Simulation summary

| crystal | space group | system | method | remark | result |
|---|---|---|---|---|---|
| Nb₈V₂Mo | C2/m | - | DFT (PBEsol) | - | average volume per atom 16.5 Å^3/atom |
| Pt2Se3Te | C2/m | Sb substituting for Pt (next to 5 Se and 1 Te), 1 in 12 | r²SCAN+rVV10 | - | D(E) averaged from about 0.4 eV below to about 0.4 eV above E_F 0.269 states/eV per atom |
| B1 calcia | - | oxygen-site bromine, 1 in 16 | DFT (PBEsol) | - | substitution energy 5.62 eV |
| Ni6BSn2 | Fm-3m | (111) surface, 17.4 Å film | r²SCAN+rVV10 | - | vacuum work function 4.90 eV |
| L12 VCo₃ | - | - | vdW-DF2 | - | D(E) averaged from about 0.2 eV below to about 0.2 eV above E_F 0.801 states/eV per atom; avg. Fermi velocity v_F 2.897 10⁵ m/s |
| corundum-type indium sesquioxide | R-3c | indium-site lithium, 3.57% Li | vdW-DF-cx | - | M_tot per cell 2 Bohr magnetons; largest local magnetic moment (spin contribution) 0.183 Bohr magnetons |
| HfNi₄Al₃ | R-3m | aluminum-site zinc (8-fold site), 1 in 12 | SOGGA | - | D(E) averaged from about 0.4 eV below to about 0.4 eV above E_F 0.534 states/eV per atom |
| Ca₆SeTe₅ | C2/m | (010) surface plane, 13.2 Å film | DFT (PBEsol) | - | conduction band minimum below the vacuum level 3.12 eV |
| Sr2CaIr | Pnma | neutral Ir vacancy, 32-atom cell, from the pure elements | DFT (PBEsol) | - | ΔE_f 0.80 eV |
| magnesium indium selenide | I-4 | indium-site mercury (site 1 of 2), 1 in 10 | r2SCAN meta-GGA | - | substitution energy 2.42 eV |
| BSe | Fmm2 | sheet, 2 layers | evGW0@r²SCAN | doubtful: the result may owe much to the strain of another method's geometry | computed minimum direct band gap 4.712 eV |
| ordered Ga₀.₂Al₀.₈N | Immm | - | DFT (PBEsol) | - | effective mass of electrons 0.52 m₀ |
| NbVB2 | Pm | - | r²SCAN-L | doubtful: it includes the strain energy of another functional's geometry | formation energy referenced to the Cmcm phases of NbB and VB 48.41 meV atom⁻¹ |
| MgV₂HfO₆ | R3 | neutral vacancy on the magnesium sublattice, 40-atom cell | DFT (PBEsol) | - | M_tot per cell 14 Bohr magnetons; largest local magnetic moment (spin contribution) 1.570 Bohr magnetons |
| Mg₃La₄Ge | P4/mmm | magnesium-site lead (14-fold site), 1 in 12 | HSE06 hybrid DFT | - | D(E) averaged from about 0.4 eV below to about 0.4 eV above E_F 0.727 states/eV per atom |
| Zr2PdZn2 | P4/mbm | neutral Zr-on-Zn antisite, 30-atom cell, from the pure elements | r2SCAN meta-GGA | - | ΔE_f 1.35 eV |